* VPt<sub>2</sub>Al<sub>4</sub> (space group R-3m, rhombohedral): MACE-MPA-0 (machine-learned potential) (remark: not the ground state) volume per atom 15 Å³ per atom
* C<sub>2</sub>H<sub>6</sub>Cl<sub>5</sub>SeTa (space group Cmc2<sub>1</sub>, orthorhombic), [001], [100] shear strain component = +1.12%: HSE06+D3(BJ) (remark: doubtful: the cell may not be fully relaxed) calculated band-gap energy 3.2 eV
* Nb<sub>2</sub>Au (space group C2/m, monoclinic): r2SCAN-L DOS within ~0.2 eV of E<sub>F</sub> 0.917 states/eV per atom
* CdMnAu<sub>2</sub> (space group Fm-3m, cubic): PBEsol bulk modulus B<sub>0</sub> 126 GPa
* As<sub>4</sub>SeO<sub>7</sub> (space group P-1, triclinic), in the P<sub>4</sub>SeO<sub>7</sub> lattice: rev-vdW-DF2 average distance from each atom to its closest neighbor 1.795 angstrom, average first-shell bond length around the As site 1.806 angstrom
* Ga7P5Sb2 (space group R3m), +1.5% biaxial strain in the (10-10) plane: SevenNet-l3i5 (machine-learned potential) energy difference ΔE with respect to the unstrained lattice 3.669 meV per atom, average in-plane stress (σ<sub>xx</sub> + σ<sub>yy</sub>)/2 (tensile > 0) 1.678 GPa
* B<sub>7</sub>NP<sub>6</sub> (space group I-4m2, tetragonal): AK13 calculated band-gap energy 1.3 eV
* Zr4InBi (space group Cmmm), +2% biaxial strain in the (100) plane: PBEsol volume per atom 23 Å³ per atom
* NiNb<sub>2</sub>S<sub>4</sub>Se<sub>2</sub> (space group C2/m, monoclinic), [001], [010] shear strain component = +1.2%: HISS calculated band-gap energy 0.0 eV
* Ag<sub>2</sub>HfCl<sub>6</sub> (space group R-3, rhombohedral): rev-vdW-DF2 hole effective mass m<sub>h</sub>* harmonically averaged over directions 2.091 m_e, G<sub>H</sub> 7.48 GPa, VRH-averaged elastic modulus E 20.29 GPa, C<sub>11</sub> 34.23 GPa, C<sub>12</sub> 22.11 GPa
* Cs<sub>3</sub>MoO<sub>3</sub>H<sub>3</sub> (space group R3, rhombohedral), +2% [1-100] uniaxial strain, lateral dimensions fixed: HSE06 calculated min. direct gap 4.115 eV, energy difference ΔE with respect to the unstrained lattice 0.715 meV per atom, uniaxial stress (+ tensile, − compressive) 0.746 GPa
* HgCd4Se5 (space group I-4): evGW0@r2SCAN calculated min. direct gap 1.068 eV
* MnCo<sub>2</sub>PdNi<sub>4</sub> (space group P-4m2, tetragonal): PBEsol calculated band-gap energy 0.0 eV
* α-cristobalite SiO2 (space group P41212), +4.5% shear strain between [001] and [100]: PBEsol electron effective mass 0.55 m_e; vs lab value: SiO2 (amorphous): electron mass 0.5 m_e (film, tunnelling effective mass, thermally grown thin oxide, Fowler-Nordheim tunnelling)
* alpha-V<sub>2</sub>O<sub>5</sub> (space group Pmmn, orthorhombic): r2SCAN photon energy at which the absorption coefficient reaches 10 μm⁻¹ 2.761 eV, optical reflectance for 589 nm light 19.85 %, index of refraction at 589 nm 2.607, extinction coefficient at 589 nm 0.000, index of refraction at 193 nm 2.176, extinction coefficient at 193 nm 1.270; vs lab value: refractive index 2.42
* Mn14VCo (space group P4/mmm): PBEsol mass density 8.708 g/cm3, average distance from each atom to its closest neighbor 2.424 angstrom, lattice constant a 4.929 angstrom, c-axis lattice parameter 6.900 angstrom, average distance from the V site to its 12 nearest neighbors 2.489 angstrom
* TaWCr<sub>2</sub>C<sub>4</sub> (space group C2/m, monoclinic): HSE06 DOS within ~0.2 eV of E<sub>F</sub> 0.186 states/eV per atom, degree of spin polarisation around E<sub>F</sub> -40.80 %, largest local spin magnetic moment μ<sub>spin</sub> 2.510 Bohr magnetons
* Sc<sub>4</sub>ZrSe (space group C2/c, monoclinic): MACE-MPA-0 (machine-learned potential) G<sub>H</sub> 28.17 GPa, VRH-averaged elastic modulus E 72.93 GPa, Poisson's ratio from the Hill-averaged bulk and shear moduli 0.294, v<sub>L</sub> (polycrystal) 4.913 km/s, transverse wave speed c<sub>T</sub> in a polycrystalline solid 2.652 km/s, Debye characteristic temperature from elastic data 304.8 K
* In<sub>5</sub>N<sub>2</sub>As<sub>3</sub> (space group Imm2, orthorhombic): vdW-DF-cx (remark: doubtful: it includes the strain energy of another functional's geometry) formation enthalpy -0.1 eV/atom
* Co<sub>3</sub>CuIn<sub>4</sub> (space group P3m1, trigonal): r2SCAN+rVV10 (remark: doubtful) c-axis lattice parameter 17.43 angstrom
* OsNi<sub>12</sub>Ga<sub>3</sub> (space group P4/mmm, tetragonal): MACE-MPA-0 (machine-learned potential) bulk modulus B<sub>0</sub> 188 GPa
* Hf<sub>3</sub>Ti<sub>3</sub>CoSb<sub>2</sub> (space group P-62m, hexagonal): PET-OMat-S (machine-learned potential) C<sub>44</sub> 63.05 GPa, Poisson's ratio from the Hill-averaged bulk and shear moduli 0.288, v<sub>L</sub> (polycrystal) 4.532 km/s, transverse wave speed c<sub>T</sub> in a polycrystalline solid 2.471 km/s, Debye characteristic temperature from elastic data 306.2 K
* WO<sub>3</sub> (space group Pbcn, orthorhombic), (001) biaxial strain, ε = -3%: r2SCAN hole effective mass m<sub>h</sub>* harmonically averaged over directions 1.879 m_e, energy difference ΔE with respect to the unstrained lattice 5.238 meV per atom, average in-plane stress (σ<sub>xx</sub> + σ<sub>yy</sub>)/2 (tensile > 0) -2.645 GPa
* SrCa<sub>2</sub>WN<sub>4</sub> (space group Pmn2<sub>1</sub>, orthorhombic): PBEsol formation enthalpy -1.1 eV/atom
* 27H-SiC (space group P3m1), +1% biaxial strain in the (0001) plane, other dimensions held: HSE06 calculated min. direct gap 4.061 eV, average in-plane stress (σ<sub>xx</sub> + σ<sub>yy</sub>)/2 (tensile > 0) 6.151 GPa; vs lab value: unstrained SiC (3C, F-43m): smallest direct gap 6.0 eV (298 K)
* KAuCdS<sub>2</sub> (space group P2/c, monoclinic), +0.5% [100] uniaxial strain: vdW-DF hole effective mass m<sub>h</sub>* harmonically averaged over directions 0.982 m_e
* CsTaCl<sub>6</sub> (space group F-43m, cubic): MS-B86bl formation enthalpy -1.5 eV/atom; vs lab value: CsTaCl6 (phase not stated): formation enthalpy -1410 kJ/mol, or -1.8267 eV/atom (single crystal, 298 K)
* YMn3Ga9 (space group C2/m): HSE06 DOS within ~0.4 eV of E<sub>F</sub> 0.307 states/eV per atom, degree of spin polarisation around E<sub>F</sub> -23.25 %, largest local spin magnetic moment μ<sub>spin</sub> 3.529 Bohr magnetons
* YGe<sub>3</sub> (space group Cmcm, orthorhombic), (100) biaxial strain, ε = +2%: r2SCAN volume per atom 21 Å³ per atom
* Nb<sub>2</sub>Co<sub>3</sub>Cu (space group R-3m, rhombohedral), (10-10) biaxial strain, ε = +1%: MVS DOS within ~0.2 eV of E<sub>F</sub> 1.371 states/eV per atom
* TiTaCo<sub>3</sub>Cu (space group R3m, rhombohedral): HSE06 DOS within ~0.2 eV of E<sub>F</sub> 0.621 states/eV per atom
* VTiSi<sub>4</sub> (space group F222, orthorhombic), (001) biaxial strain, ε = +3%: HSE06 calculated band-gap energy 0.0 eV